[r2SCAN on r2SCAN+rVV10 geometries] OH-terminated amorphous HfO₂ (6.7 OH nm⁻²), surface Hf atom (bonded to 6 O and H; 3.3 Å below the adsorbate-free surface's top heavy atom) beside intact adsorbed SiH3(NiPr2), coverage 0.84 per nm² (remark: one small patch, and a learned potential made the glass): Bader charge of Hf (ground state) = 2.59 e, Bader charge of Hf (with the core hole, counting its charge) = 2.72 e